Mg atom inserted into amorphous Ru50Ta50, relaxed from the largest voids, mean over sites by PBEsol on r2SCAN geometries (remark: not checked against measurements; a learned potential made the glass) -> solution energy relative to bulk Mg 0.91 eV
Si40O40N18C10H14 model of amorphous SiOCN with 11 at.% hydrogen, one CH4 molecule, at one cell's lowest site, centred 2.79 Å from the nearest atom of the undisturbed glass, closest contact H to H 2.25 Å by r2SCAN+rVV10 (remark: not checked against measurements; the glass is a bond-switching model) -> binding energy of the dissolved species in the host (free gas as zero, negative if bound) -0.38 eV, vibrational zero-point contribution to the solution energy E_sol 0.04 eV
Ti5Si3 [P63/mcm], Li on Si's site by PBEsol on r2SCAN geometries (remark: not checked against measurements) -> Li impurity formation energy, referenced to bulk Li and bulk Si 3.69 eV
Si atom inserted into amorphous W36Si14N50, relaxed from the largest voids, mean over sites by RPBE on r2SCAN geometries (remark: not checked against measurements; a learned potential made the glass) -> solution energy relative to bulk Si 0.30 eV
Ni3Al [Pm-3m], interstitial C, most stable site, C next to 6 Ni, C taken from CH4 with release of H2 by PBEsol on rescaled r2SCAN geometries (remark: not checked against measurements; run without spin, though r2SCAN would give the crystal moments) -> solution energy E_sol excluding zero-point energy 0.72 eV, dissolution energy with r2SCAN zero-point correction 0.20 eV
Rh atom inserted into amorphous Al2O3, charge -1, Fermi level at mid-gap, mean over cells' lowest sites by PBEsol on r2SCAN geometries (remark: not checked against measurements; a learned potential made the glass) -> solution energy relative to bulk Rh 3.91 eV, solution energy relative to a free rhodium atom -2.77 eV
W [Pm-3n], F_i, most stable site, F next to 5 W, F taken from F2 gas by DFT-r2SCAN (remark: not checked against measurements) -> solution energy E_sol excluding zero-point energy 2.01 eV, zero-point-corrected energy of solution ΔE_sol 2.06 eV
RuAl [Pm-3m], S trapped at a vacancy of Ru, S next to 7 Ru and 4 Al, one Al atom moved from its own site to a site of Ru, including the vacancy's formation, S taken from S2 gas, removed Ru referred to the pure element by RPBE on rescaled r2SCAN geometries (remark: not checked against measurements) -> solution energy E_sol excluding zero-point energy 1.08 eV, dissolution energy with r2SCAN zero-point correction 1.11 eV
AlNi [Pm-3m], Fe_Ni by DFT-r2SCAN (remark: not checked against measurements) -> Fe impurity formation energy, referenced to bulk Fe and bulk Ni 0.90 eV
H-free amorphous silicon oxycarbide (9% C) with one extra Al atom, charge +1, Fermi level at mid-gap, mean over cells' lowest sites by r2SCAN+rVV10 on r2SCAN geometries (remark: not checked against measurements; the glass is a bond-switching model; the glass settled further in some cells) -> solution energy relative to bulk Al 0.46 eV, solution energy relative to a free aluminum atom -3.28 eV
HfSiO4 with an amorphous structure, one H2O molecule, at one cell's lowest site, centred 2.52 Å from the nearest atom of the undisturbed glass, closest contact H to O 2.16 Å by r2SCAN on r2SCAN+rVV10 geometries (remark: not checked against measurements; a learned potential made the glass; for the intact gas, which may also react with the glass) -> binding energy of the dissolved species in the host (free gas as zero, negative if bound) -1.19 eV
CTa2 [P-3m1], H_i, most stable site, H taken from H2 gas by r2SCAN+rVV10 on rescaled r2SCAN geometries (remark: not checked against measurements) -> solution energy E_sol excluding zero-point energy -0.25 eV, dissolution energy with r2SCAN zero-point correction -0.14 eV